DFT results

At the DFT-HSE06 level, the (001) LaYGe3 surface (space group Cmcm) (6.0-Å-thick slab) shows a work function of 3.56 eV.
At the DFT-r2SCAN level, the (100) SrCuZnGe2 surface (space group P4/nmm) (4.3-Å-thick slab) (remark: doubtful) shows a work function of 3.65 eV.